Calculated properties

[r2SCAN meta-GGA] trigonal Zr3C2N (P-3m1): maximum phonon energy = 82 meV
[r2SCAN+rVV10] ottemannite Sn2S3 (Pnma), at 300 K: median group velocity of heat-carrying phonons along the direction of highest thermal conductivity = 1.7 km/s, median heat-carrier lifetime in the most thermally conductive direction = 6.8 ps